DFT results

Co2ScB (Fm-3m)
functional: DFT (PBE)
calculated band-gap energy: 0.00 eV

MnCu (P63/mmc)
functional: DFT (PBE)
heat of formation: 0.17 eV atom⁻¹